DFT results

## rhombohedral KBiTe2 (space group R-3m, no. 166)
PBE results
remark: without LO-TO splitting
highest Γ-point phonon frequency: 124 cm-1